r2SCAN+D3(BJ) run on Sn2SSe3 (Cm, no. 8) finished: calculated lowest direct band-gap energy E_dir = 1.271 eV